Computed values

formula; theory; interface binding energy [meV/Å^2]; interlayer distance d [angstrom]; interface dipole energy [eV]
Bi2Te3 on InSe; r2SCAN+rVV10; 12.5; 3.57; -0.0260